We ran PET-OMat-S (machine-learned potential) on orthorhombic Fe₄Co₄PtNi in Amm2, orthorhombic and found that its shear modulus (Hill average) is 55.28 GPa, its Young's modulus (Hill average) is 147.2 GPa, its Poisson's ratio (Hill average) is 0.332, its longitudinal speed of sound in a polycrystal is 4.666 km/s, its transverse speed of sound in a polycrystal is 2.341 km/s and its elastic Debye temperature is 344.0 K.
When cubic neptunium monotelluride in Fm-3m, cubic is calculated with BEEF-vdW, the density of states within about 0.4 eV of the Fermi level is 2.600 states/eV per atom, the spin polarisation near the Fermi level is 85.66 % and the largest spin moment on one atom is 4.217 μB.
We ran DFT (LDA) on tetragonal ordered Zr₂Ga₀.₅Al₀.₅ in P4/mcc, tetragonal and found that its density of states within about 0.4 eV of the Fermi level is 1.196 states/eV per atom.
We ran r2SCAN+SOC on a substitutional Ta impurity at the vanadium site (site 2 of 4) in trigonal Nb₃V₈Al in P3m1, trigonal (1 in 24) and found that its density of states within about 0.4 eV of the Fermi level is 1.073 states/eV per atom.
When orthorhombic ordered V₂Mo₀.₅W₀.₅Ni in Cmmm, orthorhombic is calculated with hybrid DFT (HSE06), the volume is 13.0 Å³ per atom.
When a substitutional vanadium impurity at the W site in cubic WCr in Pm-3m, cubic (25% V) is calculated with WC, the density of states within about 0.4 eV of the Fermi level is 0.584 states/eV per atom.
When a (001)-oriented film of MnGaSn (about 12 Å thick, with Ge for the outermost Sn) is calculated with hybrid DFT (HSE06), the net magnetic moment is 1.28 μB per atom.
When Ba2Au2Sn in Immm is calculated with DFT (r2SCAN), the volume is 30.5 Å³ per atom.
When a (0 1 0)-oriented surface of orthorhombic MnFe₃Co₂ in Cmmm, orthorhombic (17.9 Å film) is calculated with PBEsol+DMFT, the largest lasting moment of a d shell in the paramagnet is 2.834 μB and the largest instantaneous moment of a d shell is 3.189 μB.
When a neutral Ge-on-Si antisite (site 3 of 5) in Sn2Si5C2Ge5 in P1 (28-atom cell, from the pure elements) is calculated with SOGGA (remark: doubtful: it includes the strain energy of another functional's geometry), the formation energy is 0.26 eV.
We ran N12 on a neutral O interstitial in orthorhombic La₃Zn₂Sn₂ in Immm, orthorhombic (35-atom cell) and found that its density of states within about 0.4 eV of the Fermi level is 0.896 states/eV per atom.
We ran r2SCAN+SOC on a neutral vacant Fr site in orthorhombic FrRbSb₃ in Fmmm, orthorhombic (30-atom cell, from the pure elements) (remark: doubtful: it includes the strain energy of another functional's geometry) and found that its formation energy is 1.95 eV.
When a (001) film of CaCo4Sn6 (about 9 Å thick (on the ordered crystal's own axes), with Pb for the outermost Sn) is calculated with DFT (LDA), the work function is 4.53 eV.
We ran r2SCAN+rVV10 on a (10-10)-oriented surface of trigonal barium cuprate in P3₁21, trigonal (11.4 Å film) and found that its surface energy is 0.92 J/m².
We ran v2-sregTM on a (0 1 0)-oriented surface of monoclinic HfZr₂MoC₄ in C2/m, monoclinic (6.4 Å film) and found that its computed band gap is 0.00 eV.
We ran DFT-PBEsol on Ag substituting for Cu in Hf4RhCu in P4/mmm (1 in 4) and found that its density of states within about 0.4 eV of the Fermi level is 0.671 states/eV per atom.
We ran DFT-PBEsol on a substitutional Ta impurity at the Ru site in tetragonal Ca₂Ru₂O₇ in I4₁/amd, tetragonal (1 in 8) and found that its substitution energy is -6.56 eV.
We ran DFT (r2SCAN) on a (1 1 0)-oriented surface of tetragonal Y₃Pd₂Al in P4/mmm, tetragonal (9.8 Å film) and found that its density of states within about 0.2 eV of the Fermi level is 0.561 states/eV per atom.
When a (11-20)-oriented surface of trigonal ZrNb₂WN₄ in P3m1, trigonal (7.4 Å film) is calculated with hybrid DFT (HSE06), the computed band gap is 0.00 eV.
We ran DFT-PBEsol on the (100) surface of TiNi3Al4 in I4/mmm (7.7 Å film) and found that its surface energy is 1.89 J/m².
We ran DFT-PBEsol on a substitutional Ge impurity at the Se site in zinc-blende magnesium selenide (1 in 27) and found that its net spin moment of the cell is 2 μB and its largest spin moment on one atom is 0.693 μB.
When a (0 1 0)-oriented surface of orthorhombic BeGeN₂ in Pna2₁, orthorhombic (14.8 Å film) is calculated with optB86b-vdW, the ionization potential is 6.23 eV.
When Ag2Cu3In in P3m1 is calculated with r2SCAN+D3(BJ), the density of states within about 0.4 eV of the Fermi level is 0.299 states/eV per atom.
When Sc3Pd2PtSn3 in P-6 is calculated with DFT-PBEsol, the formation energy is -0.96 eV per atom.
When a neutral vacant Sr site in cubic Sr₂Ir₂O₇ in Fd-3m, cubic (44-atom cell, from the pure elements) is calculated with DFT (r2SCAN), the formation energy is 8.43 eV.
When a substitutional Fe impurity at the Co site (site 1 of 3) in monoclinic UCo₃ in C2/m, monoclinic (1 in 27) is calculated with r2SCAN+rVV10, the substitution energy is 0.53 eV.
We ran r2SCAN+D3(BJ)-ATM on a (1 0 0)-oriented surface of monoclinic PtCuAl₄ in C2/m, monoclinic (6.7 Å film) and found that its work function is 4.32 eV.
We ran DFT-PBEsol on a (11-20)-oriented surface of hexagonal RuPt in P-6m2, hexagonal (5.5 Å film) and found that its surface energy is 2.76 J/m².
We ran hybrid DFT (HSE06) on tetragonal Fr₂PoCl₄Br₂ in I4/mmm, tetragonal and found that its volume is 38.0 Å³ per atom.
When a (1 1 0)-oriented surface of cubic YPdNiIn in F-43m, cubic (7.0 Å film) is calculated with N12 (remark: doubtful: it includes the strain energy of another functional's geometry), the surface energy is 1.22 J/m².
We ran DFT (r2SCAN) on a (1 1 0)-oriented surface of tetragonal AgCu in P4/mmm, tetragonal (4.1 Å film) (remark: doubtful) and found that its density of states within about 0.2 eV of the Fermi level is 0.250 states/eV per atom.
We ran DFT (r2SCAN) on the (100) surface of FePd6Zn5 in C2/m (19.6 Å film) and found that its mean distance to the nearest neighbour is 2.609 Å, its distance between the film's outermost nuclei is 17.65 Å and its shortest distance between two atoms is 2.548 Å.